Computed values

[transition-state theory on r2SCAN+rVV10] amorphous SiO2 with a surface OH density of 4.1 nm⁻², reaction O-H* + SiI4 → O-SiI3* + HI (first ligand exchange), simulation cell of area 1.45 nm² (remark: this method missed its lab check on barriers; one patch of a glass that a learned potential made): log10 of the barrier-crossing rate in s⁻¹ per vacant site from the gas phase at 100 °C and 1 Torr = -6.9, log10 of the barrier-crossing rate in s⁻¹ per vacant site from the gas phase at 200 °C and 1 Torr = -5.6, log10 of the barrier-crossing rate in s⁻¹ per vacant site from the gas phase at 300 °C and 1 Torr = -4.8, log10 of the barrier-crossing rate in s⁻¹ per vacant site from the gas phase at 400 °C and 1 Torr = -4.1, base-10 log of the elementary-step rate constant, in s⁻¹, from the adsorbed initial state at 100 °C = -3.9, base-10 log of the elementary-step rate constant, in s⁻¹, from the adsorbed initial state at 200 °C = -0.6
[hybrid DFT (HSE06)] AlN, S_N–Li_Al center, charge +2, spin 3/2, about C3v symmetry, nucleus: N with 4 Al at 1.87 to 1.90 Å, 2.91 Å from the atom with the most spin, mean of 6 alike (remark: the ground state is unsure): ¹⁴N A-tensor eigenvalue of smallest magnitude = 0.05 MHz, ¹⁴N HFC principal value Aii (second largest in magnitude) = 0.06 MHz, principal ¹⁴N hyperfine coupling constant of largest magnitude = 2.22 MHz, core-polarization contribution to the ¹⁴N isotropic hyperfine coupling constant = -0.65 MHz
[DFT (PBEsol)] a-Si3N4 with 4.3 NH2 sites/nm² and 4.3 NH sites/nm², band of the antisymmetric N-H stretch of NH2 bonded to Si (the lower in wavenumber of 2 such; one mode per cell) at the reacting site after the step N-H* + SiMe3(NMe2) → N-SiMe3* + HNMe2, simulation cell of 1.2 nm² (remark: not checked against measurements; one small patch, and a learned potential made the glass; the product may have lower forms): out-of-plane IR intensity per cell = 0.2 km/mol
[HSE06 ΔSCF on r2SCAN+rVV10 geometries] hydroxylated m-HfO2(-111) slab with 2.3 singly coordinated and 2.3 bridge-bonded OH groups per nm² of surface, O atom (bonded to H and C, and to Hf of the surface; donating an H bond to O) of intact adsorbed tBuOH, adsorbed at a surface density of 0.76 × 10¹⁴ per cm² (remark: not checked against measurements): core-level O 1s binding-energy shift (relative to O bonded to H and C in gaseous tBuOH) = -0.79 eV
[G0W0@ωB97X-D3(BJ)//ωB97X-D3(BJ)] gaseous MgH(iPr), name: hydrido(isopropyl)magnesium: electron binding energy of occupied level 1, numbered downward from the highest with degenerate levels taken together = 8.4 eV
[binary-encounter-Bethe (BEB) theory on G0W0 levels//ωB97X-D3(BJ)] gaseous Si(SiCl3), name: (trichlorosilyl)silicon (remark: not checked against measurements): Maxwellian electron-impact ionization rate coefficient at Te = 2 eV = 7.6e-16 m³/s, Maxwellian electron-impact ionization rate coefficient at Te = 3 eV = 5.2e-15 m³/s, Maxwellian electron-impact ionization rate coefficient at Te = 5 eV = 2.9e-14 m³/s, Maxwellian electron-impact ionization rate coefficient at Te = 10 eV = 1.4e-13 m³/s
[rev-vdW-DF2//r2SCAN+rVV10] HfOF2 in the amorphous phase, reaction Hf(acac)3* + F* → Hf vacancy + HfF(acac)3(g) at a top Hf atom (originally bonded to 6 F), cell area 1.39 nm² (remark: not checked against measurements; a state may be metastable; crowded by its periodic images; one site of one small amorphous model): etch product desorption energy = 2.85 eV
[LDA on r2SCAN+rVV10 geometries] free-standing (001) slab of polar orthorhombic (Pca21) ZrO2 with 12 cation layers, Ps along c, 1×2 surface mesh, O²⁻ added to and removed from the positive and negative faces respectively, 1 each per 53 Å² cell (remark: not checked against measurements): vacuum level on the side the polarization points toward minus that on the opposite side = -0.22 eV
[r2SCAN+rVV10//rev-vdW-DF2] elementary step SiHCl3* → SiHCl2* + Cl* on the Si termination of TaSi2(10-12) at 15.7 nm⁻² F precoverage, A = 1.53 nm² (remark: the same calculation in rev-vdW-DF2 missed its lab check on clean surfaces' barriers; the layer has a lower arrangement that the search missed; the surface itself rearranges; counts from the reactant's rearranged layer; the top may be too high, as its layer is in a higher form than the reactant's; the search may have missed a lower arrangement of the layer; may include a further rebuilding of the surface; further bonds break past the saddle; it binds differently on the clean surface): coverage-induced shift of the transition-state energy from its clean-surface value, both relative to the gas phase = 2.60 eV
[rev-vdW-DF2] reaction Co(iPr-dad)2* → Co(CH3CH(CH3)NCHCNCH(CH3)CH3)(iPr-dad)* + H* on Co/Si-terminated CoSi(100) precovered with 1.9 N(CH3)2 per nm², 1.56 nm² cell, iPr-dad: 1,4-diisopropyl-1,4-diazabutadiene: d(C–H) at the transition state for the bond being cleaved = 1.68 Å, magnitude of the TS imaginary frequency with the slab atoms held fixed = 604 cm-1, q_Bader(ads) at the TS = -0.18 e, ZPE correction to Ea,fwd = -0.15 eV
[PBEsol on HSE06 geometries] HfZrO4 (Pc), Ti_Hf–La_Zr center, polar orthorhombic phase, Hf and Zr in alternate (001) planes, charge 0, spin 1/2, about C1 symmetry, nucleus: Ti with 7 O at 1.82 to 2.59 Å, part of the defect, 2.59 Å from the atom with the most spin (remark: a lower, rearranged state exists): Voronoi spin population of the atom = -0.016 electrons
[DFT (PBEsol)] anatase (TiO2), Pt_i center, in the lowest-lying minimum on its diffusion path (remark: not checked against measurements): min eig(Pij), elastic dipole tensor, q = +2, EF − E_VBM = 0 (positive for expansion) = 11.6 eV, middle principal elastic dipole moment at charge +2, Fermi level at VBM (sign convention: positive expands the crystal) = 13.6 eV, P_max(q = +2, EF = E_VBM), largest eigenvalue of the elastic dipole tensor (positive = expansion) = 13.6 eV
[r2SCAN+rVV10] SiH3(NMe2) adsorbed on Ge(110), with one H on each top Ge atom, coverage 0.74 × 10¹⁴ cm⁻², molecular state: sum of the net atomic Bader charges over the adsorbate = 0.00 e, vacuum level shift upon adsorption = -0.12 eV
[r2SCAN-D4//ωB97X-D3(BJ)] product complex of the gas-phase protolysis RhCp(CO)2 + HBr → RhBr(CO)2 + CpH, multiplicity: singlet (remark: not checked against measurements): enthalpy change from the free reactants at 298 K = -37.8 kJ/mol
[RPBE] S diffusion along the Σ17 (410)[001] symmetric tilt grain boundary in fcc Cu (remark: the same calculation in r2SCAN missed its lab check; may depend on the cell's width): activation energy in the easiest direction minus the bulk value = -0.77 eV, activation energy in the easiest direction minus the bulk value, plus the segregation energy = -1.64 eV
[HSE06-D3(BJ)//r2SCAN+rVV10] alpha-AlF3 (01-12), 6-fold coordinated site, reaction Al* + 3 F* + H(Me2amd)(g) → Al vacancy + AlF2(Me2amd)(g) + HF(g) (Me2amd = N,N'-dimethylacetamidinate) at a top Al atom (originally bonded to 6 F), cell area 1.92 nm² (remark: r2SCAN+rVV10 missed its lab check on which materials etch): total reaction energy per atom removed = 4.82 eV
[harmonic transition-state theory on r2SCAN+rVV10//rev-vdW-DF2] CoH(PF3)4* → Co(PF3)4* + H* over Si-terminated CoSi2(111) in the presence of 2.7 N(CH3)2 per nm², A = 1.49 nm² (remark: the same calculation in rev-vdW-DF2 missed its lab check on clean surfaces' barriers; may be too fast, as any rise to the separated fragments isn't counted): log10 of the forward rate constant in s⁻¹ at 200 °C = 11.6, log10 of the forward rate constant in s⁻¹ at 300 °C = 11.9, log10 of the forward rate constant in s⁻¹ at 400 °C = 12.1, decadic logarithm of the reactive sticking coefficient at 300 °C in the absence of blocking by the layer = 0.0
[ωB97M-V/SMD//B3LYP-D4] HF2⁻-induced splitting of Ge(OGeH3)2(OH)-OGeH3 (GeO2 model cluster) at its Ge–O bond under aqueous conditions, associative pathway, 3 additional explicit waters, etchant concentration 1 mol/L (remark: this method missed its lab check; no saddle was found, so a constrained structure stands in for it): electronic energy of TS3 (Ge-O bond cleavage) relative to the separated reactants = -44.1 kJ/mol
[DD-r2SCAN] wurtzite BeO, F_O–B_Be center, minimum-energy configuration at every charge state (remark: not checked against measurements): algebraically smallest eigenvalue of Pij, the elastic dipole tensor, in the 0 charge state (positive if the crystal expands) = -2.1 eV, second-largest principal component of the elastic dipole tensor for charge state 0 (positive if the defect expands the lattice) = 4.1 eV, largest principal value of the elastic dipole tensor in charge state 0 (positive for lattice expansion) = 20.8 eV
[PBEsol on r2SCAN geometries] hexagonal Pd2Si (P-62m), Cd_Pd center, most favorable crystallographically distinct site, rich conditions limited only by the pure elements or spontaneous vacancies, no other intermetallics or compounds included (remark: not checked against measurements): solution energy of Cd under Pd-rich conditions, relative to bulk Cd = 1.07 eV, solution energy of Cd under Si-rich conditions, relative to bulk Cd = -0.08 eV
[transition-state theory on r2SCAN+rVV10] one Al adatom on 4H-polytype SiC(0001) with every top Si capped by one H (remark: this method missed its lab check on barriers; may depend on the cell and k-mesh; the prefactor is assumed, and may be tenfold off; only a scale, as the barrier is under 3 kT): hopping rate per path in the easiest direction at 25 °C = 2.5e+12 s⁻¹, hopping rate per path in the easiest direction at 100 °C = 3.8e+12 s⁻¹, hopping rate per path in the easiest direction at 250 °C = 6.5e+12 s⁻¹, hopping rate per path in the easiest direction at 400 °C = 9.4e+12 s⁻¹
[HSE06 on r2SCAN geometries] amorphous In-Ga-Zn-O (In:Ga:Zn = 2:1:3), O atom (bonded to 2 In and 1 Zn; 1.84 Å from the defect) at interstitial H (charge +1; as a hydroxyl; nearest metals Zn at 2.3 Å, Ga at 2.5 Å, Ga at 2.6 Å, In at 2.6 Å and In at 2.9 Å) (remark: such values missed their lab check; a learned potential made the glass; the sign means little, as η is near 1): C_Q(¹⁷O) = -4.31 MHz
[r2SCAN+rVV10] a 2-atom Nb cluster on hydroxylated α-Al2O3(0001), with 15.3 bridging OH per nm², unreacted with the surface (remark: this method missed its lab check; may include a change of the surface itself; rests on an intact structure that is metastable against reacting with the surface): E(heaped or upright) − E(flat-lying) = 0.41 eV
[LAK on r2SCAN geometries] amorphous Ga-Zn oxide (Ga:Zn = 1:5), O atom (bonded to 1 Ga and 2 Zn at 1.85 to 1.98 Å), defect-free, quenched sample 5 (remark: such values missed their lab check; a learned potential made the glass): C_Q(¹⁷O) = 4.77 MHz